Q: What does PBEsol ΔSCF on r²SCAN+rVV10 geometries give for a Br atom (bonded to Br, and to Hf of the surface) of intact adsorbed Br2 on hydroxylated (-111) face of monoclinic-phase HfO2 bearing 2.3 terminal and 2.3 bridging OH groups per square nanometer (coverage 0.76 × 10¹⁴ cm⁻²) (remark: its lab check passed, but had no case like this; less sure, as electrons probably drifted into a level that the hole pulls down)?
A: The core-level Br 3d5/2 binding energy (from the vacuum level of the adsorbate-free surface, calibrated to one measured line) is 75.39 eV.